Cs2SrTiCl6 (space group Fm-3m) | r²SCAN+U+rVV10 | Ti–Cl nearest-neighbor distance: 2.54 Å | Sr–Cl nearest-neighbor distance: 2.81 Å | Cs–Cl nearest-neighbor distance: 3.79 Å
trigonal Br6InLiMg (space group P-31c, No. 163) | r²SCAN+rVV10 | Mg–Br nearest-neighbor distance: 2.66 Å | In–Br nearest-neighbor distance: 2.69 Å | Li–Br nearest-neighbor distance: 2.79 Å
tetragonal Cu4La3O2Sb4 (space group I4/mmm, No. 139) | r²SCAN | La–O nearest-neighbor distance: 2.42 Å | Cu–Sb nearest-neighbor distance: 2.58 Å | La–Sb nearest-neighbor distance: 3.36 Å
orthorhombic PdPt4W (space group Pmmm, No. 47) | r²SCAN | Pt–Pt nearest-neighbor distance: 2.68 Å | W–Pt nearest-neighbor distance: 2.72 Å | Pd–Pd nearest-neighbor distance: 2.76 Å
RhPd2Al3 (space group P-3m1) | r²SCAN | Pd–Al nearest-neighbor distance: 2.59 Å | Rh–Al nearest-neighbor distance: 2.61 Å
monoclinic BrI5Li6 (space group C2/m, No. 12) | r²SCAN+rVV10 | Li–Br nearest-neighbor distance: 2.82 Å | Li–I nearest-neighbor distance: 2.92 Å
tetragonal GeRh4Zn2Zr (space group P4/mmm, No. 123) | r²SCAN | Rh–Ge nearest-neighbor distance: 2.58 Å | Rh–Zn nearest-neighbor distance: 2.58 Å | Zr–Rh nearest-neighbor distance: 2.73 Å
monoclinic F5LaZn (space group C2/c, No. 15) | r²SCAN | Zn–F nearest-neighbor distance: 1.95 Å | La–F nearest-neighbor distance: 2.29 Å
tetragonal Br4Cl2K2Mn (space group I4/mmm, No. 139) | r²SCAN+U+rVV10 | Mn–Cl nearest-neighbor distance: 2.28 Å | Mn–Br nearest-neighbor distance: 2.47 Å | K–Br nearest-neighbor distance: 3.51 Å
tetragonal AlCrFe (space group I4mm, No. 107) | r²SCAN | Cr–Fe nearest-neighbor distance: 2.49 Å | Fe–Al nearest-neighbor distance: 2.50 Å
cubic GeO6Sr2Ti (space group Fm-3m, No. 225) | r²SCAN | Ge–O nearest-neighbor distance: 1.90 Å | Ti–O nearest-neighbor distance: 1.96 Å | Sr–O nearest-neighbor distance: 2.72 Å
VWRhIr (space group I-4m2) | r²SCAN | V–Ir nearest-neighbor distance: 2.71 Å | V–Rh nearest-neighbor distance: 2.71 Å | W–Rh nearest-neighbor distance: 2.71 Å